Calculated properties

BEEF-vdW run on In2Ni4LaCa (Pmm2) finished: density of states within about 0.4 eV of the Fermi energy = 0.742 states/eV per atom
LAK run on FeAl2 (Fd-3m), neutral Fe vacancy, 24-atom cell finished: density of states within about 0.4 eV of the Fermi energy = 0.430 states/eV per atom, spin polarisation in the vicinity of the Fermi level = -40.24 %, net μ_spin per cell = 9.509 μ_B, max. atomic spin moment ms = 2.339 μ_B
r²SCAN run on PtCo2Ti (P4/mmm) finished: density of states within about 0.4 eV of the Fermi energy = 0.780 states/eV per atom
MVS run on Pt6Mg2B (P4/mmm), neutral Pt_i defect, 36-atom host supercell finished: density of states within about 0.4 eV of the Fermi energy = 0.414 states/eV per atom
PBEsol run on Zr2Hf (P-62m), Mn_Zr defect (next to 6 Hf and 6 Zr), sublattice concentration 1/24 finished: density of states within about 0.4 eV of the Fermi energy = 1.083 states/eV per atom, spin polarisation in the vicinity of the Fermi level = 1.89 %, net μ_spin per cell = 4.235 μ_B, max. atomic spin moment ms = 3.675 μ_B
r²SCAN run on AlRh3Ca2Si4 (P-4m2), neutral V_Si defect (site 1 of 3), 30-atom host supercell finished: density of states within about 0.4 eV of the Fermi energy = 0.469 states/eV per atom
HSE06 run on cobalt distannide (CoSn2) (I4/mcm), Ni_Sn defect, doped with 25% nickel finished: density of states within about 0.4 eV of the Fermi energy = 0.354 states/eV per atom
PBEsol run on Hf5Te4 (I4/m), Sb_Hf defect (12-fold site), sublattice concentration 1/15 finished: density of states within about 0.4 eV of the Fermi energy = 0.520 states/eV per atom
LDA run on ordered Sc2AsSe0.5S0.5 (P2/m) finished: density of states within about 0.4 eV of the Fermi energy = 0.413 states/eV per atom
HSE06 run on AuPd4Ba2Ge3 (P-4m2), Hg_Au defect, sublattice concentration 1/4 finished: density of states within about 0.4 eV of the Fermi energy = 0.412 states/eV per atom
PBEsol+SOC run on infinite-layer CuSrO2 (P4/mmm) finished: density of states within about 0.4 eV of the Fermi energy = 0.230 states/eV per atom
r2SCAN+SOC run on Sc2PBi (R-3m), Zr_Sc defect, sublattice concentration 1/14 finished: density of states within about 0.4 eV of the Fermi energy = 0.387 states/eV per atom
MS1 run on Y2RhCoC (P4/mmm), neutral Co vacancy, 30-atom cell finished: density of states within about 0.4 eV of the Fermi energy = 0.612 states/eV per atom
r²SCAN run on Ni7Pt3Fe4 (P4/mmm), Li_Ni defect (site 4 of 4), doped with 14.3% lithium finished: density of states within about 0.4 eV of the Fermi energy = 0.868 states/eV per atom, spin polarisation in the vicinity of the Fermi level = -59.32 %, net μ_spin per cell = 16.8 μ_B, max. atomic spin moment ms = 2.972 μ_B
LDA run on CoHfSi (Pnma), neutral Si_i defect, 24-atom host supercell finished: density of states within about 0.4 eV of the Fermi energy = 0.523 states/eV per atom
HSE06 run on ZrPt6Cu (P4/mmm), neutral Cu-on-Pt antisite (next to 4 Cu and 8 Pt), 32-atom cell finished: density of states within about 0.4 eV of the Fermi energy = 0.570 states/eV per atom
r²SCAN run on TaZr2Se6 (P-1), As_Se defect (next to 2 Ta and 1 Zr), sublattice concentration 1/24 finished: density of states within about 0.4 eV of the Fermi energy = 0.297 states/eV per atom
PBEsol run on AlFe3Si2 (P4/mmm), Co_Fe defect (next to 4 Al, 6 Fe and 4 Si), sublattice concentration 1/12 finished: density of states within about 0.4 eV of the Fermi energy = 0.522 states/eV per atom
MS-PBEl run on TaHf2VC4 (R-3m), Zr_Hf defect, sublattice concentration 1/8 finished: density of states within about 0.4 eV of the Fermi energy = 0.322 states/eV per atom
PBEsol run on HfTa2TiSe8, P substituting for Se (site 1 of 8) in a sheet, 1 in 32 finished: density of states within about 0.4 eV of the Fermi energy = 0.368 states/eV per atom
HSE06 run on Ag3GaBi3S8 (R-3m), neutral Bi vacancy, 30-atom cell finished: density of states within about 0.4 eV of the Fermi energy = 0.365 states/eV per atom
rVV10 run on TaHf3S7Se (P3m1), neutral V_S defect (site 4 of 7), 36-atom host supercell finished: density of states within about 0.4 eV of the Fermi energy = 0.240 states/eV per atom
HSE06 run on ZnPdAgSi2 (C2) finished: density of states within about 0.4 eV of the Fermi energy = 0.224 states/eV per atom
HSE06 run on Ir4Ba3Ge4 (I-42m), Ru_Ir defect, sublattice concentration 1/12 finished: density of states within about 0.4 eV of the Fermi energy = 0.469 states/eV per atom